{"formula": "HfFeGe (hafnium iron germanide)", "sg": "P4/nmm, #129", "case": "(001)-oriented surface, 18.7 Å film", "xc": "GGA-PBEsol", "WF [eV]": 3.54}
{"formula": "SrRu2BGe2", "sg": "P4/mmm, #123", "case": "potassium on the strontium site, 1 in 4", "xc": "HSE06 hybrid DFT", "substitution energy E_sub [eV]": 1.50}